1. Mg₄Ag₅Sn (space group P4/mmm), (110)-oriented surface, 7.2 Å thick film: r2SCAN+D3(BJ)-ATM surface energy 0.90 J/m²
2. Al₂Ge₂O₇ (space group P2₁/c): rigid-ion Morse (force field) (remark: without LO-TO splitting) highest zone-center phonon 1080 cm⁻¹
3. Al₄Se₃S₂ (space group C2/m): hybrid DFT (HSE06) computed band gap 0.00 eV
4. Ba₂N (space group R3̄m): SOGGA formation energy -0.54 eV per atom